Computed values

Formula	Symmetry	Case	Theory	Result
SnBiSbS4	R3m	sheet, 1 layer	LDA	cleavage energy 0.3 J/m^2
In3AsSb2	Imm2	-	GGA-PBE	cell parameter a 4.593 Å; lattice constant b 13.77 Å; c 6.474 Å; D$_{calc}$ 5.379 g/cm³; average nearest-neighbour interatomic distance 2.749 Å; separation of the closest pair of atoms 2.686 Å